Simulation summary

Formula	Symmetry	Case	Method	Remark	Result	lab value
CoAgCu6	P4/mmm	-1% biaxial strain in the (001) plane	PBE	doubtful	density of states N(E) averaged over approximately E$_F$ ± 0.2 eV 0.590 states/eV per atom; spin polarisation near the Fermi level -58.16 %; direction-averaged in-plane stress σ$_{ip}$ (positive for tension) -1.304 GPa	-
NbSiC$_2$	P$\bar{4}$m2	-	SevenNet-l3i5 (machine-learned potential)	-	C$_{44}$ 29.99 GPa	-
Zr3Si3N8	Pm	on the lattice of Ge3Si3N8	HSE06@PBE	-	calculated bandgap energy 3.25 eV	-
ordered Al$_{1.5}$Ga$_{0.5}$S$_3$	R3	-	MACE-MPA-0 (machine-learned potential)	-	volume per atom 17.9 Å3/atom	-
Ti$_2$ZrHfSe$_8$	Pmm2	[100]–[010] shear strain: +3.6%	LDA+U	doubtful: the gap is so narrow that the bands may be crossed or inverted	calculated bandgap energy 0.13 eV	-
PbSi$_3$	R3m	-	SevenNet-0 (machine-learned potential)	doubtful: it relaxed to a cell whose proportions differ from the given one's by over 8%	volume per atom 25.2 Å3/atom	-
ordered MgS$_{0.5}$Se$_{0.5}$	P$\bar{4}$m2	biaxially strained by +2.4% in the (001) plane	LDA	-	volume per atom 23.7 Å3/atom	-
ordered In$_{0.5}$Al$_{0.5}$Sb	P$\bar{4}$m2	+1% strain along [100], no Poisson relaxation	PET-MAD-S 1.6 (machine-learned potential)	without LO-TO splitting	highest Γ-point phonon frequency 305 cm^-1	-
NbLiO$_3$	R3c	P = 12 GPa	r2SCAN	-	calculated bandgap energy 3.99 eV	NbLiO3 (trigonal, R3c) at ambient pressure: band gap = 4.2 eV (single crystal)
AgLiClBr	P4/mmm	biaxially strained by +2.4% in the (100) plane	PBE0@PBE	-	calculated bandgap energy 3.39 eV	-
NiSBr	Pmmn	keeping the CrSBr lattice	rev-vdW-DF2	-	density of states N(E) averaged over approximately E$_F$ ± 0.2 eV 0.640 states/eV per atom	-
PbCdSSe	R3m	-	rev-vdW-DF2	-	calculated minimum direct energy gap 1.225 eV	-